We ran vdW-DF2 on 2H-AuAlO$_{2}$ (space group P6$_{3}$/mmc, hexagonal) (on the lattice of InAlO2) (remark: doubtful: the gap is so narrow that the bands may be crossed or inverted) and found that its calculated direct band gap is 1.122 eV.

We ran GGA-PBEsol on Ba$_{2}$Sb$_{2}$O$_{2}$Te$_{3}$ (space group C2/m, monoclinic) and found that its mean atomic volume is 28.4 Å³ per atom.

When B2 RhAl (+1% uniaxial strain along [110]) is calculated with GGA-PBEsol, the calculated band-gap energy is 0.00 eV.

When TiPdGe (space group P-62m) is calculated with HSE03, the density of states N(E) averaged over approximately E$_{F}$ ± 0.2 eV is 0.272 states/eV per atom.

When CdZn2In2O6 (space group R3m) is calculated with MACE-MPA-0 (machine-learned potential), the formation energy from the elements is -1.51 eV atom⁻¹.

When RbHgBiBr3Cl3 (space group P1) is calculated with MACE-MPA-0 (machine-learned potential), the mean atomic volume is 39.2 Å³ per atom.

We ran GFN1-xTB (tight binding) on Al$_{6}$PAs$_{5}$ (space group C222, orthorhombic) (-1.5% biaxial strain in the (001) plane) and found that its mean atomic volume is 21.3 Å³ per atom.

We ran MN12-SX on AlB2-type HfB$_{2}$ (space group P6/mmm, hexagonal) (-1.5% uniaxial strain along [11-20]) and found that its density of states N(E) averaged over approximately E$_{F}$ ± 0.2 eV is 0.082 states/eV per atom.

We ran GGA-PBEsol on ordered Hf$_{0.75}$Zr$_{0.25}$GeSb (space group I4mm, tetragonal) and found that its bulk elastic modulus is 111 GPa.

When L12 Ni3Ge (space group Pm-3m) is calculated with rSCAN, the density of states N(E) averaged over approximately E$_{F}$ ± 0.2 eV is 0.576 states/eV per atom and the avg. Fermi velocity v$_{F}$ is 1.507 10⁵ m/s.

We ran r²SCAN on ordered In$_{0.75}$Al$_{0.25}$N (space group Pm, monoclinic) and found that its average nearest-neighbor distance at the 4-coordinate N site is 2.100 Å.

When H$_{5}$NBr$_{2}$ (space group Imm2, orthorhombic) is calculated with r2SCAN+D3(BJ), the frequency of the lowest Γ-point optical mode (negative values denote imaginary frequencies) is 62.70 cm⁻¹.

When GaSb (+1.2% biaxial strain in the (111) plane) is calculated with LDA, the ΔE vs. the undeformed cell is 2.890 meV/atom and the mean in-plane stress σ$_{∥}$ (positive = tensile) is 1.368 GPa.

We ran r²SCAN on Ti$_{2}$LiAl$_{3}$ (space group Cmmm, orthorhombic) and found that its density of states N(E) averaged over approximately E$_{F}$ ± 0.2 eV is 0.445 states/eV per atom, its direction-averaged Drude plasma frequency is 3.738 eV and its orientation-averaged ρλ product is 16.56 10⁻¹⁶ Ω m².

We ran LDA on Y2O2Te (space group I4/mmm) (at 2.5 GPa) and found that its mean atomic volume is 17.5 Å³ per atom.

When AgHSe (space group Aem2) is calculated with SCAN+rVV10, the calculated direct band gap is 1.785 eV.